DFT results

- MoO2Br2(a) → MoOBr2(a) + O(a) on the Mo(110) surface with a preadsorbed boron density of 23.2 atoms/nm², cell cross-section 1.12 nm^2: harmonic transition-state theory on r²SCAN+rVV10//rev-vdW-DF2 (remark: the same calculation in rev-vdW-DF2 missed its lab check on clean surfaces' barriers; a ligand has nearly left the adsorbed molecule; may be too fast, as any rise to the separated fragments isn't counted) log10 of the forward rate constant in s⁻¹ at 200 °C 9.2, log10 of the forward rate constant in s⁻¹ at 300 °C 9.8, log10 of the forward rate constant in s⁻¹ at 400 °C 10.2
- breakdown of Ru(CO)5* into Ru(CO)4* and CO* on an Ru(0001) surface carrying a preadsorbed H layer of 10.1 atoms per nm², cell cross-section 1.59 nm^2: harmonic transition-state theory on rev-vdW-DF2 (remark: this method missed its lab check on clean surfaces' barriers; a ligand is bound by another atom than usual; an adsorbed state may be short-lived; it may split as it lands; the search may have missed a lower arrangement of the layer; may be too fast, as any rise to the separated fragments isn't counted) log10 of the forward rate constant in s⁻¹ at 200 °C 11.2, log10 of the forward rate constant in s⁻¹ at 300 °C 11.8, log10 of the forward rate constant in s⁻¹ at 400 °C 12.2
- surface reaction CF2C(O)CC(CF3)O_ads → CF3C(O)CC(CF)O_ads + F_ads on single-crystal Rh(100): harmonic transition-state theory on r²SCAN+rVV10//rev-vdW-DF2 (remark: the same calculation in rev-vdW-DF2 missed its lab check on barriers) log10 of the forward rate constant in s⁻¹ at 200 °C 7.2, log10 of the forward rate constant in s⁻¹ at 300 °C 8.3, log10 of the forward rate constant in s⁻¹ at 400 °C 9.0, log10 of the backward rate constant in site⁻¹ s⁻¹ at 300 °C and unit coverages 0.6
- reaction Ir(Cp)* + H* → Ir* + CpH* on Ir(100): harmonic transition-state theory on rev-vdW-DF2 (remark: this method missed its lab check on barriers; only an estimate, as no saddle converged) log₁₀(k1/s⁻¹), forward step, per site with θ = 1 for each adsorbed reactant, T = 200 °C -11.7, log₁₀(k1/s⁻¹), forward step, per site with θ = 1 for each adsorbed reactant, T = 300 °C -7.5, log₁₀(k1/s⁻¹), forward step, per site with θ = 1 for each adsorbed reactant, T = 400 °C -4.5, log10 of the backward rate constant in site⁻¹ s⁻¹ at 300 °C and unit coverages -0.5